First-principles data

Within DFT (r2SCAN), the TcMn2Os (211) surface (P4/mmm) is found to have a surface energy of 2.72 J/m2.
Within DFT (PBEsol), the ScMoFeRu3Ga2 (112) surface (Cmme) is found to have a surface energy of 2.36 J/m2.
Within DFT (PBEsol), the Fe2Ni (101) surface (I4/mmm) is found to have a surface energy of 2.87 J/m2.
Within DFT (r2SCAN), the (0001) surface of PtAs2O6 (P-31m) (remark: may be polar) is found to have a surface energy of 1.27 J/m2.
Within DFT (r2SCAN), the Be4Ni3Al5O16 (11-2) surface (P1) is found to have a surface energy of 1.79 J/m2.
Within DFT (r2SCAN), the (101) surface of Li3Mn4N4 (I-42m) (remark: perhaps lowered by a distortion) is found to have a surface energy of 1.20 J/m2.
Within DFT (r2SCAN), the TaCo6Ni (113) surface (P4/mmm) is found to have a surface energy of 2.63 J/m2.
Within DFT (r2SCAN), the HfTaCo2 (110) surface (Fm-3m) is found to have a surface energy of 2.35 J/m2.